Task: estimate the r²SCAN+SOC result for the (100) surface plane of Hf$_{2}$CN (P4/nmm) (6.4 Å thick film) (remark: doubtful: it includes the strain energy of another functional's geometry).
Answer: surface energy 3.50 J/m2